Calculated properties

Crystal & Space group & Method & Formation energy [eV/atom] \\
\hline
Mg-Au-Pd-Zn compound MgAuPdZn & F-43m, no. 216 & r2SCAN-L & -0.50 \\